(Mg, Zr)-codoped wurtzite AlN (25% and 25% of cation sites, respectively) with alternating doped and undoped basal planes, stress-free, Al24Mg12Zr12N48 cell by HSE06 on r2SCAN+rVV10 geometries (remark: this method missed its lab check) => calculated electronic band gap (counting any defect levels) 2.18 eV